Calculations on Hf2Si (I4/mcm) (on the lattice of Hf2Ga) with rSCAN yield a DOS within ~0.2 eV of EF of 0.368 states/eV per atom. With PBE, we obtain for MoP (P-6m2) (-1.5% uniaxial strain along [11-20]) a DOS within ~0.2 eV of EF of 0.394 states/eV per atom, an average band velocity magnitude at EF of 6.153 10⁵ m/s, a free-carrier plasma energy averaged over all directions of 5.442 eV, a directionally averaged resistivity–mean free path product of 11.23 10⁻¹⁶ Ω m², an E_strain of 2.856 meV atom⁻¹ and a uniaxial tensile stress (negative in compression) of -4.284 GPa. With optB88-vdW, we obtain for D022 NbAl3 (+1% uniaxial strain along [110]) a DOS within ~0.2 eV of EF of 0.128 states/eV per atom. With LDA, we obtain for CaBa3 (Pm-3m) a DOS within ~0.2 eV of EF of 1.942 states/eV per atom. With WC, we obtain for Ti2AlC MAX phase (P63/mmc) (+3% biaxial strain in the (0001) plane) a DOS within ~0.2 eV of EF of 0.330 states/eV per atom. Calculations on fcc Cu (at 1.5 GPa) with revPBE yield a DOS within ~0.2 eV of EF of 0.286 states/eV per atom and an average band velocity magnitude at EF of 11.35 10⁵ m/s. With PBE, we obtain for BaPb2As2 (P-3m1) (on the lattice of BaCd2As2) a DOS within ~0.2 eV of EF of 0.239 states/eV per atom. Calculations on AgCuAl2 (P3m1) with WC (remark: doubtful) yield a DOS within ~0.2 eV of EF of 0.273 states/eV per atom.